Mg2Ga5 (I4/mmm): calculated and measured properties

Formation energy
- calculated, r2SCAN meta-GGA: -0.138 eV/atom
- calculated, DFT (PBE): -0.12 eV/atom
- measured: -69.3 kJ/mol, or -0.1026 eV/atom (formation enthalpy, referred to solid Mg and solid Ga)

Lattice constant a
- calculated, DFT (PBEsol): 8.527 Å
- calculated, r2SCAN meta-GGA: 8.555 Å
- measured: 8.627 Å (Mg2Ga5 type, tI28)
- measured: 8.62 Å (Ga5Mg2 type)

Lattice constant c
- calculated, DFT (PBEsol): 7.103 Å
- calculated, r2SCAN meta-GGA: 7.059 Å
- measured: 7.111 Å (Mg2Ga5 type, tI28)
- measured: 7.11 Å (Ga5Mg2 type)